First-principles data

We ran a fit to the RPA's screening (on r2SCAN's bands) on B6O3N4 (P63/m) and found that its range-separation parameter of the model dielectric function is 1.40 Å⁻¹.
We ran r2SCAN+rVV10 on Ag2ZnSiSe4 (I222) and found that its ΔH_f is -0.43 eV atom⁻¹.
When CsTa9GaTe4 (P4/mmm, #123) is calculated with r2SCAN, the ΔH_f is -0.24 eV atom⁻¹.
We ran HSE06 on GaAl3O6 (P21/c) and found that its net spin moment is 0.00 Bohr magnetons per atom.
We ran HSE06 on Hg4SnSe6 (C222, #21) and found that its computed E_gap is 0.70 eV.
We ran r2SCAN on the (0001) surface of LiBiO3 (R-3) and found that its surface energy γ is 0.22 J/m².
We ran r2SCAN on LiCa3GaAs2S2 (P2/m, #10) and found that its volumetric mass density is 3.45 g/cc, its formation energy ΔE_cp relative to the most competing phases is -2 meV per atom and its cohesive energy E_c is 4.09 eV atom⁻¹.
We ran r2SCAN+rVV10 on a LiZn2InS4(100) slab (I-4, #82) and found that its surface energy γ is 1.11 J/m².